Compound; System; Theory; Remark; Isotropic component of the ¹⁷⁷Hf hyperfine tensor [MHz]; Dipolar ¹⁷⁷Hf hyperfine coupling constant T (A∥ = a_iso + 2T) [MHz]
ferroelectric orthorhombic HfO2; Al-vacancy pair (Al_{Hf}–v_{O}), charge 0, spin 1/2, on the O site with 4 Hf at a mean 2.18 Å, about C1 symmetry, nucleus: Hf with 7 O at 2.06 to 2.25 Å, 3.75 Å from the atom with the most spin; r²SCAN on HSE06 geometries; "hardly checked against measurements for such a metal; the electron may be partly the host's own; the orbital term is left out, and may be large; the isotropic part lacks core polarization"; 15.0; 0.57